a free-standing (011) film of 12 cation layers cut from polar orthorhombic (Pca21) HfO2, polar axis c, bare
functional: PBEsol on r2SCAN+rVV10 geometries
remark: not checked against measurements; includes the effect of the field from its faces' net charge; it may have no barrier to the lower form; only metastable
surface excess energy per unit area relative to the parent crystal, averaged over both sides: 1.995 J/m2
ΔE vs. bulk monoclinic (P21/c): 445.4 meV per cation

a free-standing (101) film of 8 cation layers cut from polar orthorhombic (Pca21) ZrO2, polar axis c, with 1 HCl taken up on each face per 37 Å² cell, faces named by its polarization as cut
functional: r2SCAN on r2SCAN+rVV10 geometries
remark: not checked against measurements; the film left that phase as it relaxed, and what it became depends on the search
slab energy in excess of the bulk crystal and free HCl at 0 K, divided by the total area of both surfaces: 0.664 J/m2
energy above the monoclinic bulk (space group P21/c), with HCl referenced to the free molecule at 0 K: 242.2 meV per cation
integral adsorption energy per HCl, starting from the uncovered film (negative for exothermic uptake): -2.862 eV

a free-standing (111) film of 8 cation layers cut from polar orthorhombic (Pca21) Hf0.5Zr0.5O2, polar axis c, Hf and Zr in alternate planes, in-plane lattice relaxed, with areas as cut, bare
functional: one-shot HSE06 on r2SCAN+rVV10 orbitals and geometries
remark: not checked against measurements; includes the effect of the field from its faces' net charge
surface excess energy per unit area relative to the parent crystal, averaged over both sides: 1.355 J/m2
ΔE vs. bulk monoclinic (P21/c): 306.0 meV per cation